{"compound": "monoclinic ordered Ga0.25In0.75P0.25As0.75", "space_group": "Cm, No. 8", "method": "HSE06", "mean distance from the In site to its 4 nearest neighbours [Å]": 2.611}
{"compound": "monoclinic InSCl", "space_group": "P2_1/m, No. 11", "method": "HSE06+D3", "mean distance from the In site to its 4 nearest neighbours [Å]": 2.465}
{"compound": "monoclinic CaMg2In2N4", "space_group": "Cm, No. 8", "method": "r2SCAN", "mean distance from the In site to its 4 nearest neighbours [Å]": 2.190}